Simulation summary

post-reactive complex in the gas-phase reaction of IrF$_{6}$ with CH$_{3}$SH to give Ir(CH$_{3}$S)F$_{5}$ and HF, spin multiplicity 4 by PBE0-D3(BJ)//ωB97X-D3(BJ) (remark: not checked against measurements; strong spin-orbit coupling is left out) → enthalpy at 298 K relative to the separated reactants -154.7 kJ/mol
encounter complex of MoO$_{2}$Cl$_{2}$ and GeH$_{2}$ preceding the gas-phase insertion that yields MoO$_{2}$(GeH$_{2}$Cl)Cl, in the singlet electronic state by PBE0-D3(BJ)//ωB97X-D3(BJ) (remark: not checked against measurements) → enthalpy at 298 K relative to the separated reactants -96.4 kJ/mol
ordered In$_{0.5}$Al$_{0.5}$P (space group #115), substitutional silicon impurity at the aluminum site ($\mathrm{Si_{Al}}$) by DD-RSH-CAM (remark: a further charge may be stable; this method missed its lab check) → highest stable charge 1 e, lowest stable charge 0.00 e
hydrogen interstitial (H_i) in the vicinity of the monolayer WSe$_{2}$/a-HfO$_{2}$ interface, 0.3 Å from interface 1 on the monolayer WSe$_{2}$ side, q = +1: bonded to 1 O, q = -1: bonded to 1 Hf by TASK (remark: one site in one model; shallow levels aren't counted) → stable charge across the gap of monolayer WSe2 1 e